Simulation summary

Formula  Space group  Case  Functional  Remark  Result
gaseous As(NEt2)2(OH)  -  name: bis(diethylamino)(hydroxy)arsine  r2SCAN-D4//ωB97X-D3(BJ)  not checked against measurements; the ion is at best metastable  electron affinity (adiabatic) -0.37 eV; vertical detachment energy of the anion 1.28 eV
Zn substituted for one Mo atom 0.1 Å beneath the Mo/Si-terminated tetragonal MoSi2(110) surface  -  -  rev-vdW-DF2  -  z(Zn) − z(top atoms of clean surface) -0.10 Å; distance of Zn from the ideal lattice position 0.00 Å; d_min(Zn–Si) 2.60 Å; d_min(Zn–Mo) 3.13 Å; net charge on zinc (Bader partitioning) 0.09 e; maximum host-atom displacement 0.09 Å
am-Ga2O3  -  H atom (neighbours Ga at 1.51 Å (which has 3 O); nearest O at 2.25 and 2.46 Å) at interstitial H (charge -1; as H on metal; nearest metals Ga at 1.5 Å, Ga at 2.4 Å, Ga at 3.1 Å, Ga at 3.2 Å and Ga at 3.3 Å)  HSE06 on r2SCAN geometries  such values missed their lab check, which had only other elements; a learned potential made the glass; usually not the lowest form at this charge  ²H QCC (C_Q) 0.099 MHz; quadrupole asymmetry parameter η 0.02
all-amorphous HfO2-on-Al2O3 stack  -  O atom (bonded to 3 Al at 1.73 to 1.87 Å; 4.8 Å from the defect's centre; 4.2 Å into the amorphous Al2O3 from the interface) at an O vacancy (charge 0; 3.1 Å into the amorphous Al2O3 from the interface) in a stack  r2SCAN ΔSCF on HSE06 geometries  atoms' shifts narrowly missed their lab check; one small model of the interface  O 1s chemical shift from the average binding energy in the bulk-like region of the amorphous Al2O3 in the absence of the defect 0.12 eV
c-Si  -  substitutional platinum neighboring a lithium interstitial, ground-state configuration in each charge state  hybrid DFT (HSE06)  the spin is unsure  (0/-1) CTL above the VBM 0.92 eV; pressure derivative of the (0/-1) level position above the valence-band maximum 3 meV/GPa; d[EC − ε(0/-1)]/dP -21 meV/GPa
hexagonal La2O3  P-3m1  carbon-on-lanthanum substitution, total magnetic moment 1 μB for q = -4 and 0 μB for q = -5  DFT (r2SCAN)  the same atoms are lower as another defect; an unsure charge correction; such barriers missed their lab check, and real ones can be far lower  classical barrier for electron capture at charge state -4 (configuration-coordinate diagram) 0.03 eV; nonradiative electron capture barrier in the Marcus approximation, charge state -4 before capture 0.03 eV
Ta4N3  I4/mmm  iridium-on-tantalum substitution, vacancy-ordered rock-salt structure, lowest-energy inequivalent site  PBEsol on r2SCAN geometries  not checked against measurements  solution energy of Ir relative to bulk Ir and bulk Ta 3.10 eV
thermal ALD of NiSi on Ni/Si-terminated NiSi(010) (axes b < a < c) from Ni(Me-amd)2, then SiCl4, then H2  -  doses: 10 Pa for 2 s then 100 Pa for 10 s then 100 Pa for 10 s, with 5 s purges, Me-amd: N,N'-dimethylacetamidinate  a mean-field microkinetic model on optB88-vdW//rev-vdW-DF2 (worse than guessing on published processes)  this model missed its lab check; growth from the precursor alone may be false; the precursor already loosens a ligand as it lands; the model has no sink for the precursor's carbon, so any that stays limits growth; saturation is unsure, as dense layers rebuild the surface; no growth of NiSi, with solid C favoured; that may be false, as this functional puts deposition too far uphill  net Ni GPC at 100 °C 0.00 atoms/nm²; net Si GPC at 100 °C 0.00 atoms/nm²